{"compound": "Ba3(BO3)As", "space_group": "P63/mmc", "method": "r²SCAN", "hydrogenic donor ionization energy ED [meV]": 130.2, "donor Bohr radius [Å]": 4.29, "static dielectric constant for point-charge screening": 14.1}
{"compound": "Ba3In2O6", "space_group": "I4/mmm", "system": "(100) surface", "method": "r²SCAN", "surface energy γ [J/m^2]": 0.82}